The (101) facet of RhIn2 (space group I4/mcm, tetragonal) (10.7 Å thick) was studied in PBEsol, where its vacuum work function equals 4.43 eV. Within LDA, Pd replacing Ni (8-fold site) in Y2Ni3TiGe4 (space group P-4m2, tetragonal) (1-in-12 replacement) is found to have a DOS within ~0.4 eV of E_F of 0.527 states/eV per atom. Within rVV10, In2SeS (space group Pmn2_1, orthorhombic) is found to have a mean atomic volume of 29.0 Å3/atom. Within SCAN+rVV10, Br substituting for Se in NaAg2TlSe2 (space group P-3m1) (1 in 18) is found to have a computed E_gap (HOMO-LUMO) of 0.000 eV. The (001) surface of La2PdAs (space group Cmcm) (4.4 Å film) was studied in r2SCAN, where its DOS within ~0.2 eV of E_F equals 0.993 states/eV per atom. AgAl3As2Se2 (space group P-4m2, tetragonal) was studied in HSE06, where its computed largest eigenvalue gap in the neighborhood of the Fermi level equals 2.067 eV and its computed E_gap (HOMO-LUMO) equals 2.067 eV. BaAlP2O8 (space group P-3m1, trigonal) was studied in SevenNet-l3i5 (machine-learned potential), where its C44 equals 33.79 GPa and its ν_H equals 0.279. Within mBEEF, LaCu2As2 (space group Fmmm, orthorhombic) is found to have a DOS within ~0.4 eV of E_F of 0.360 states/eV per atom.